Simulation summary

| compound | case | method | remark | result |
|---|---|---|---|---|
| a-InGaO (In:Ga = 1:5) | Ga atom (bonded to 4 O; 3.60 Å from the defect) at an O vacancy (charge +2; the missing O was bonded to 1 In and 2 Ga; nearest metals Ga at 2.1 Å, Ga at 2.4 Å, In at 2.5 Å, Ga at 3.6 Å and Ga at 3.6 Å) | LAK on r2SCAN geometries | such values missed their lab check; a learned potential made the glass; includes a lasting rearrangement of the glass | ⁷¹Ga quadrupole coupling constant (C_Q) -20.7 MHz |
| amorphous Ga₂O₃ | Ga atom (bonded to 6 O at 1.86 to 2.21 Å), defect-free, quenched sample 5 | DFT-r2SCAN | such values missed their lab check; a learned potential made the glass | ⁷¹Ga quadrupole coupling constant (C_Q) -17.9 MHz; quadrupolar asymmetry parameter ηQ 0.71 |
| amorphous In-Ga oxide (In:Ga = 1:2) | Ga atom (bonded to 5 O at 1.83 to 1.99 Å), defect-free, quenched sample 4 | HSE06 on r2SCAN geometries | such values missed their lab check; a learned potential made the glass | ⁷¹Ga quadrupole coupling constant (C_Q) -18.8 MHz |
| a-GaZnO (Ga:Zn = 2:1) | Ga atom (bonded to 4 O; 3.50 Å from the defect) at an O vacancy (charge 0; the missing O was bonded to 3 Ga; nearest metals Ga at 1.4 Å, Ga at 1.9 Å, Ga at 2.7 Å, Zn at 3.2 Å and Ga at 3.5 Å) | HSE06 on r2SCAN geometries | such values missed their lab check; a learned potential made the glass | ⁷¹Ga quadrupole coupling constant (C_Q) 9.9 MHz |